First-principles data

Within an optimally tuned hybrid, CaSi2B2O8 (space group P2_1/c, #14) is found to have a calculated band gap of 9.8 eV.
Within an optimally tuned hybrid (PBE-based), Tl4SiS4 (space group Cc) is found to have a short-range HFX fraction α_SR (tuned) of 24.9 % and a WF spread Ω for the orbital used to tune the hybrid of 2.45 Å².
K2NiH7 (space group R-3m, #166) was studied in GGA-PBE, where its calculated band gap equals 3.5 eV.
Within r²SCAN+rVV10, LiNbN2 (space group P2/c, #13) is found to have a total magnetic moment per atom of 0.0 Bohr magnetons per atom.